nickel monosilicide (Pnma), Ru randomly substituted for Ni, c = 12.0/100 per lattice site, or 24% relative to Ni sites only, static ions, directional average | r2SCAN + Kubo-Greenwood on PBEsol geometries (remark: a cell changed shape, which a film might not allow) | ρ_res: 182 micro-ohm cm | residual resistivity per unit defect concentration: 15 μΩ cm per % of sites